DFT results

a free-standing (-111) film of 6 cation layers cut from monoclinic (P21/c) HfO2, bare, doped with 2 Y for Hf and 1 O vacancy per 44 Å² cell, dopants in the second cation layer
functional: LDA on r2SCAN+rVV10 geometries
remark: the same calculation in r2SCAN+rVV10 missed its lab check; includes a move of the O vacancy to the surface
dopant segregation energy E_seg referenced to the film's middle layers (negative when segregation is favoured): -0.572 eV per Y